Crystal	Space group	Theory	Remark	Calculated bandgap energy [eV]	measured
tin telluride (SnTe)	R-3m, no. 166	r2SCAN+rVV10	-	0.00	SnTe (NaCl type, Fm-3m): band gap 0.18 eV (at L)
CsWO$_3$F	P1, no. 1	DFT (r2SCAN)	-	2.30	-
Mg3BN3	P4/mmm	hybrid DFT (HSE06)	-	1.24	-
LuRhF$_6$	R-3, no. 148	DFT (r2SCAN)	-	2.58	-
calcite-type aluminum orthoborate	R-3c, no. 167	DFT (r2SCAN)	-	6.85	-
Mg3Pt3Sn2Ge	Imm2	DFT (r2SCAN)	-	0.00	-
Na$_2$PoTe	Cmcm, no. 63	r2SCAN+rVV10	-	1.33	-
SmBiNb₂O₈	C2, monoclinic	hybrid DFT (HSE06)	4f levels left out	4.12	-
MgMn$_2$As$_2$	P-3m1, no. 164	hybrid DFT (HSE06)	-	1.58	-
wolframite indium niobate	-	DFT (r2SCAN)	-	3.77	-
layered LiRhO$_2$	-	DFT (r2SCAN)	-	1.83	-
Li5Hg2Bi5	P4mm	r2SCAN+rVV10	-	0.00	-